Relaxed structures from a DFT study of N on P's site at the P core of the 30° Shockley partial in BP (F-43m)

They can include metastable forms and reference structures, such as a clean host or a free molecule. Learned potentials proposed many of the starting structures, and made any amorphous part.

The defect in the dipole's cell (B288NP287, charge +2), relaxed in r2SCAN:
576
Lattice="17.1489 -15.7539 0.7958 16.2748 15.7539 -0.6512 0 0 12.8304" pbc="T T T"
P 10.005 7.535 -0.25
B 11.874 8.185 -0.158
B 22.994 8.204 -0.198
B 13.794 2.933 -0.052
P 13.757 4.901 -0.106
P 19.333 4.912 -0.086
B 15.614 5.556 -0.086
B 21.172 5.576 -0.128
P 15.603 7.524 -0.099
P 21.155 7.533 -0.137
B 17.459 8.176 -0.094
P 17.471 10.142 -0.072
P 11.893 10.164 -0.139
B 13.767 10.805 -0.081
B 19.323 10.796 -0.089
P 17.538 2.289 -0.018
B 19.374 2.949 -0.042
P 13.818 12.775 -0.014
P 19.359 12.759 -0.032
B 15.69 13.43 0.007
B 12.017 0.306 0.077
B 21.469 -2.282 0.213
P 10.166 -0.384 0.151
B 10.337 -2.327 0.251
P 23.421 -5.55 0.361
B 8.541 -4.931 0.374
B 25.291 -4.866 0.449
P 8.518 -2.961 0.378
P 25.295 -2.861 0.406
P 6.714 -5.606 0.469
B 4.931 -2.349 0.581
B 27.212 -2.254 0.726
P 5.117 -0.381 0.681
B 3.277 0.319 0.754
P 32.97 -0.336 0.924
B 31.154 0.336 0.971
P 3.393 2.297 0.953
B 5.29 2.915 1.019
P 27.372 -0.284 1.091
P 5.319 4.902 1.096
B 27.604 3.024 1.23
P 27.622 4.968 1.26
B 7.191 5.549 1.254
B 9.069 8.209 1.322
P 9.116 2.23 1.438
P 25.771 2.394 1.412
P 10.952 4.894 1.422
B 23.935 5.609 1.371
P 23.922 7.551 1.375
B 10.983 2.917 1.49
B 22.141 2.966 1.503
P 16.554 4.906 1.527
P 22.104 4.927 1.463
B 12.816 5.555 1.48
B 18.401 5.559 1.517
P 12.809 7.53 1.461
P 18.383 7.52 1.506
B 14.673 8.179 1.501
B 20.228 8.172 1.479
P 20.228 10.127 1.5
P 14.689 10.15 1.524
B 16.551 10.801 1.54
B 20.402 0.332 1.641
P 14.753 2.286 1.571
P 20.314 2.297 1.562
B 16.598 2.941 1.573
P 16.595 12.769 1.6
B 18.452 13.425 1.591
B 16.83 -12.772 1.748
P 13.016 -0.343 1.679
P 18.567 -0.329 1.67
P 24.077 -0.276 1.666
B 14.846 0.321 1.66
P 14.975 -13.432 1.759
P 16.873 -10.806 1.811
B 18.734 -10.156 1.827
B 15.037 -7.531 1.845
P 15.019 -5.569 1.832
B 16.865 -4.915 1.823
P 11.286 -2.982 1.837
P 16.818 -2.95 1.773
B 13.107 -2.306 1.778
B 18.663 -2.295 1.772
B 9.268 0.276 1.782
B 13.189 -10.14 1.856
P 13.192 -8.183 1.873
P 18.749 -8.187 1.851
B 9.495 -7.557 1.949
B 20.611 -7.538 1.891
P 9.486 -5.611 1.947
P 20.603 -5.565 1.873
B 11.318 -4.939 1.878
B 22.464 -4.902 1.931
P 22.431 -2.929 1.863
B 24.284 -2.234 1.922
P 24.354 -8.212 2.029
B 25.765 0.535 1.989
P 26.234 -5.551 2.095
B 5.794 -4.985 2.103
B 7.622 -2.425 2.062
B 28.116 -4.923 2.249
P 5.798 -3.044 2.152
P 28.158 -2.948 2.321
B 30.058 -2.313 2.391
P 2.303 -0.343 2.35
B 0.474 0.332 2.401
B 5.92 0.31 2.357
P 7.616 -0.537 2.474
P 30.25 -0.333 2.559
B 28.468 0.338 2.641
P 6.196 2.267 2.652
P 28.518 2.334 2.782
B 8.123 2.877 2.946
P 8.128 4.875 2.906
B 26.699 5.623 2.882
B 24.843 3.114 2.979
P 24.841 5.017 2.972
B 10.002 5.549 2.992
P 10.004 7.54 2.959
B 23 8.172 3.01
P 11.966 2.278 3.132
P 23.056 2.334 3.112
P 13.766 4.909 3.101
P 19.335 4.908 3.121
B 15.619 5.559 3.122
B 21.176 5.566 3.079
P 15.605 7.526 3.109
P 21.156 7.521 3.07
B 11.875 8.189 3.051
B 17.458 8.176 3.113
P 17.467 10.141 3.136
P 11.892 10.169 3.071
B 13.767 10.808 3.13
B 19.317 10.79 3.119
B 23.091 0.354 3.217
P 17.542 2.289 3.189
B 13.812 2.942 3.156
B 19.38 2.945 3.165
P 13.815 12.778 3.2
P 19.345 12.753 3.172
B 15.689 13.431 3.221
P 17.74 -13.438 3.339
P 10.331 -0.366 3.342
P 15.791 -0.332 3.283
P 21.302 -0.317 3.28
B 12.122 0.313 3.277
B 17.629 0.323 3.266
B 14.078 -12.762 3.386
B 19.614 -12.783 3.36
P 14.106 -10.799 3.442
P 19.659 -10.815 3.429
B 15.955 -10.149 3.424
P 15.964 -8.184 3.446
P 17.802 -5.567 3.436
B 14.087 -4.919 3.435
P 14.044 -2.956 3.389
P 19.611 -2.949 3.401
B 10.366 -2.345 3.446
B 15.879 -2.297 3.366
B 21.458 -2.281 3.423
B 21.533 -10.178 3.487
P 10.423 -8.187 3.545
P 21.55 -8.196 3.508
B 12.266 -7.535 3.488
B 17.817 -7.534 3.45
P 12.249 -5.58 3.477
B 19.656 -4.915 3.457
B 23.418 -7.539 3.6
P 23.422 -5.55 3.567
B 8.579 -5.029 3.584
P 8.579 -3.117 3.58
P 25.307 -2.874 3.607
P 6.722 -5.638 3.675
B 25.296 -4.871 3.654
B 4.906 -2.347 3.782
B 27.236 -2.266 3.916
P 4.962 -0.353 3.916
B 25.8 0.531 3.879
B 3.184 0.333 3.993
P 27.482 -0.297 4.192
P 32.968 -0.336 4.151
B 31.139 0.335 4.202
P 3.37 2.309 4.17
B 5.269 2.95 4.244
P 5.308 4.921 4.313
B 27.617 3.03 4.408
P 25.794 2.39 4.48
P 27.626 4.973 4.46
B 7.188 5.554 4.463
B 9.068 8.213 4.532
P 9.144 2.244 4.633
P 10.96 4.902 4.628
B 23.934 5.608 4.608
P 23.923 7.548 4.607
B 11.001 2.93 4.693
B 22.137 2.967 4.722
P 16.556 4.907 4.735
P 22.102 4.926 4.681
B 12.822 5.56 4.686
B 18.403 5.559 4.724
P 12.812 7.533 4.668
P 18.384 7.521 4.713
B 14.675 8.18 4.709
B 20.23 8.172 4.685
P 14.691 10.149 4.732
P 20.231 10.128 4.703
B 16.552 10.799 4.749
P 7.679 -0.545 4.819
P 24.181 -0.27 4.763
P 14.759 2.288 4.784
P 20.31 2.296 4.779
B 16.602 2.942 4.782
P 16.597 12.766 4.811
B 18.453 13.424 4.801
P 13.036 -0.342 4.905
P 18.558 -0.33 4.895
B 9.391 0.295 4.912
B 14.86 0.323 4.88
B 20.385 0.33 4.871
P 14.971 -13.433 4.973
B 16.829 -12.774 4.96
P 16.873 -10.807 5.019
B 18.734 -10.157 5.035
P 15.019 -5.568 5.041
B 16.865 -4.915 5.032
P 11.294 -2.982 5.047
P 16.818 -2.95 4.984
B 13.116 -2.307 4.991
B 18.661 -2.296 4.984
B 13.192 -10.138 5.061
P 13.193 -8.182 5.081
P 18.749 -8.187 5.058
B 15.038 -7.53 5.053
B 20.613 -7.538 5.098
P 20.606 -5.563 5.079
B 11.322 -4.942 5.091
B 22.469 -4.898 5.137
P 22.441 -2.921 5.067
B 24.307 -2.227 5.113
P 24.353 -8.209 5.237
B 9.499 -7.567 5.178
P 9.495 -5.628 5.178
B 7.653 -2.445 5.172
P 26.231 -5.548 5.305
B 5.8 -4.984 5.299
P 5.814 -3.04 5.331
B 28.111 -4.917 5.462
P 28.148 -2.938 5.537
B 6.028 0.293 5.49
B 30.044 -2.307 5.606
P 2.291 -0.347 5.581
B 0.478 0.333 5.629
P 30.171 -0.323 5.794
P 6.217 2.258 5.84
B 28.322 0.361 5.877
P 28.474 2.341 5.994
B 8.132 2.877 6.142
P 8.131 4.876 6.107
B 26.707 5.606 6.094
B 24.904 2.962 6.179
P 24.873 4.935 6.178
B 10.004 5.549 6.197
P 10.005 7.539 6.166
B 22.996 8.196 6.218
P 11.959 2.279 6.342
P 23.082 2.313 6.314
P 13.764 4.909 6.31
P 19.332 4.911 6.33
B 15.62 5.559 6.331
B 21.172 5.573 6.288
P 15.606 7.527 6.317
P 21.155 7.529 6.279
B 11.876 8.188 6.257
B 17.461 8.176 6.322
P 17.471 10.143 6.344
P 11.894 10.166 6.277
B 13.768 10.807 6.335
B 19.324 10.792 6.325
B 23.225 0.357 6.399
P 17.538 2.289 6.4
B 13.809 2.941 6.366
B 19.375 2.948 6.375
P 13.819 12.776 6.403
P 19.36 12.757 6.379
B 15.69 13.431 6.425
P 10.278 -0.37 6.54
P 15.786 -0.332 6.502
P 21.372 -0.319 6.469
B 12.088 0.314 6.493
B 17.617 0.323 6.482
P 17.741 -13.437 6.552
B 14.058 -12.769 6.598
B 19.608 -12.778 6.575
P 19.657 -10.811 6.641
B 15.952 -10.152 6.632
P 17.803 -5.567 6.644
B 14.087 -4.921 6.646
P 14.045 -2.958 6.601
P 19.616 -2.946 6.608
B 15.879 -2.298 6.577
B 21.469 -2.282 6.629
P 14.099 -10.802 6.651
B 21.529 -10.168 6.701
P 15.963 -8.185 6.654
P 21.548 -8.191 6.719
B 12.265 -7.539 6.698
B 17.817 -7.535 6.659
P 12.249 -5.583 6.688
B 19.659 -4.915 6.665
B 10.36 -2.331 6.651
P 10.423 -8.2 6.762
B 23.418 -7.538 6.809
P 23.42 -5.548 6.777
B 8.562 -4.973 6.792
P 8.559 -3.028 6.773
P 25.295 -2.861 6.822
P 6.718 -5.618 6.882
B 25.291 -4.866 6.865
B 4.94 -2.355 6.981
B 27.212 -2.253 7.141
P 5.094 -0.384 7.099
B 3.257 0.323 7.191
P 32.971 -0.337 7.349
B 31.155 0.336 7.393
P 3.384 2.302 7.372
B 5.275 2.937 7.441
P 27.372 -0.284 7.506
P 5.313 4.914 7.516
B 27.604 3.024 7.648
P 27.622 4.968 7.679
B 7.19 5.549 7.669
B 9.069 8.209 7.738
P 9.115 2.249 7.834
P 25.771 2.395 7.828
P 10.953 4.898 7.837
B 23.935 5.612 7.79
P 23.922 7.555 7.796
B 10.983 2.923 7.901
B 22.142 2.967 7.92
P 16.554 4.906 7.944
P 22.105 4.928 7.88
B 12.816 5.557 7.895
B 18.401 5.559 7.934
P 12.81 7.532 7.877
P 18.384 7.521 7.922
B 14.674 8.18 7.917
B 20.23 8.173 7.895
P 20.232 10.128 7.914
P 14.691 10.151 7.941
P 14.752 2.286 7.994
P 20.314 2.297 7.979
B 16.598 2.941 7.993
B 16.554 10.801 7.957
P 16.6 12.769 8.017
B 18.46 13.426 8.005
P 13.006 -0.343 8.119
P 18.568 -0.329 8.09
P 24.077 -0.276 8.081
B 9.28 0.301 8.077
B 14.84 0.322 8.093
B 20.402 0.332 8.059
P 14.975 -13.432 8.177
B 16.831 -12.772 8.168
P 16.874 -10.806 8.228
B 18.734 -10.157 8.246
B 16.866 -4.915 8.24
P 16.819 -2.95 8.192
B 13.107 -2.306 8.197
B 18.664 -2.295 8.19
B 13.189 -10.14 8.273
P 13.191 -8.183 8.291
P 18.749 -8.188 8.268
B 15.037 -7.531 8.262
B 20.612 -7.54 8.31
P 15.019 -5.568 8.251
P 20.604 -5.566 8.29
B 11.317 -4.934 8.297
B 22.464 -4.903 8.348
P 11.286 -2.977 8.252
P 22.431 -2.93 8.279
B 24.284 -2.234 8.338
P 24.354 -8.212 8.443
B 9.493 -7.546 8.381
P 9.482 -5.594 8.385
B 7.624 -2.414 8.407
B 25.765 0.535 8.404
P 26.233 -5.551 8.511
B 5.8 -4.985 8.514
P 7.635 -0.536 8.463
P 5.806 -3.047 8.558
B 28.116 -4.923 8.665
P 28.157 -2.948 8.736
B 30.058 -2.314 8.807
P 2.322 -0.346 8.784
B 0.485 0.331 8.83
B 6 0.319 8.793
P 30.249 -0.334 8.977
B 28.467 0.337 9.058
P 6.202 2.271 9.057
P 28.519 2.332 9.198
P 8.126 4.869 9.319
B 26.698 5.627 9.301
B 8.109 2.869 9.356
B 24.843 3.116 9.395
P 24.841 5.019 9.389
B 9.996 5.542 9.407
P 10.002 7.535 9.375
B 23.001 8.186 9.428
P 23.057 2.334 9.528
P 13.757 4.902 9.518
P 19.336 4.91 9.537
B 15.614 5.556 9.539
B 21.177 5.571 9.496
P 15.603 7.524 9.525
P 21.158 7.529 9.487
B 11.872 8.186 9.467
B 17.459 8.176 9.529
P 11.891 10.167 9.487
B 13.766 10.807 9.546
B 19.322 10.795 9.533
B 23.092 0.354 9.633
P 11.937 2.266 9.551
P 17.541 2.289 9.607
B 13.794 2.933 9.574
B 19.38 2.946 9.582
P 17.471 10.142 9.552
P 13.816 12.777 9.615
P 19.357 12.756 9.587
B 15.691 13.431 9.636
P 15.784 -0.332 9.706
P 21.304 -0.317 9.695
B 12.034 0.305 9.703
B 17.625 0.324 9.687
P 17.744 -13.439 9.76
B 14.079 -12.762 9.803
B 19.619 -12.786 9.784
P 19.661 -10.818 9.849
B 15.956 -10.149 9.84
P 14.038 -2.954 9.808
P 19.612 -2.949 9.818
B 10.342 -2.336 9.846
B 15.875 -2.297 9.784
B 21.459 -2.281 9.839
P 10.184 -0.388 9.793
P 14.107 -10.8 9.858
B 21.536 -10.182 9.913
P 15.965 -8.184 9.862
P 21.551 -8.199 9.929
B 12.264 -7.531 9.905
B 17.818 -7.534 9.867
P 12.245 -5.575 9.896
P 17.803 -5.568 9.853
B 14.085 -4.917 9.854
B 19.657 -4.916 9.874
P 10.42 -8.182 9.967
B 23.419 -7.542 10.017
P 23.422 -5.552 9.983
B 8.552 -4.952 10.018
P 8.538 -3.002 10.032
P 25.307 -2.875 10.023
P 6.722 -5.619 10.097
B 25.295 -4.872 10.07
B 4.923 -2.344 10.185
B 27.235 -2.266 10.332
P 5.068 -0.383 10.348
B 25.799 0.53 10.294
B 3.261 0.321 10.422
P 27.48 -0.298 10.607
P 32.969 -0.336 10.569
B 31.139 0.335 10.618
P 3.392 2.298 10.59
B 5.29 2.919 10.673
P 5.319 4.902 10.737
B 27.618 3.029 10.823
P 25.795 2.389 10.895
P 27.626 4.97 10.874
B 7.192 5.547 10.882
B 9.068 8.21 10.948
P 10.934 4.869 11.044
B 23.934 5.613 11.024
P 23.921 7.556 11.022
P 9.058 2.164 11.05
B 10.948 2.873 11.11
B 22.137 2.969 11.137
P 16.554 4.907 11.15
P 22.103 4.929 11.096
B 12.804 5.54 11.102
B 18.403 5.563 11.139
P 12.803 7.521 11.084
P 18.388 7.528 11.128
B 14.67 8.173 11.124
B 20.237 8.187 11.1
P 14.689 10.145 11.147
P 20.244 10.151 11.12
P 24.181 -0.271 11.178
P 14.747 2.286 11.198
P 20.311 2.297 11.194
B 16.596 2.941 11.197
B 16.552 10.797 11.164
P 16.601 12.765 11.224
B 18.459 13.423 11.215
P 12.982 -0.344 11.324
P 18.56 -0.33 11.309
B 14.829 0.322 11.293
B 20.386 0.331 11.286
P 14.973 -13.433 11.389
B 16.831 -12.774 11.377
P 16.874 -10.808 11.436
B 16.865 -4.915 11.447
P 16.817 -2.95 11.399
B 13.095 -2.304 11.404
B 18.661 -2.295 11.399
B 9.014 0.138 11.375
B 18.736 -10.158 11.452
B 13.192 -10.138 11.475
P 13.193 -8.182 11.496
P 18.751 -8.188 11.474
B 15.038 -7.53 11.468
B 20.614 -7.538 11.516
P 15.019 -5.568 11.456
P 20.607 -5.563 11.495
B 11.311 -4.931 11.507
P 11.268 -2.973 11.468
P 22.442 -2.921 11.482
B 24.307 -2.227 11.528
B 9.491 -7.546 11.592
P 9.477 -5.595 11.597
B 22.47 -4.898 11.553
B 7.623 -2.124 11.621
N 7.64 -0.565 11.591
P 24.354 -8.214 11.653
P 26.231 -5.55 11.721
B 5.819 -4.941 11.717
P 5.835 -2.976 11.763
B 28.11 -4.918 11.877
B 6.305 0.152 11.911
P 28.148 -2.939 11.952
B 30.043 -2.308 12.02
P 2.308 -0.346 11.989
B 0.49 0.331 12.035
P 30.169 -0.323 12.208
B 28.319 0.36 12.291
P 6.269 2.196 12.261
P 28.474 2.34 12.409
P 8.134 4.87 12.529
B 26.706 5.605 12.503
B 8.13 2.878 12.569
B 24.904 2.962 12.593
P 24.873 4.935 12.591
B 10 5.544 12.615
P 23.082 2.313 12.729
B 23.225 0.357 12.814
P 11.936 2.264 12.755
P 15.782 -0.333 12.906
P 21.374 -0.319 12.883
B 17.615 0.324 12.89
P 17.747 -13.438 12.966
B 14.057 -12.769 13.012
B 19.618 -12.782 12.989
B 15.952 -10.152 13.047
P 14.038 -2.958 13.012
P 19.617 -2.946 13.022
B 15.874 -2.297 12.988
P 14.099 -10.803 13.065
P 19.661 -10.814 13.056
B 21.534 -10.175 13.116
P 15.963 -8.185 13.068
P 21.551 -8.195 13.134
B 12.264 -7.539 13.11
B 17.817 -7.535 13.073
P 12.247 -5.581 13.099
P 17.804 -5.567 13.059
B 14.085 -4.92 13.058
B 19.659 -4.914 13.08
P 10.422 -8.2 13.168
B 23.418 -7.54 13.224
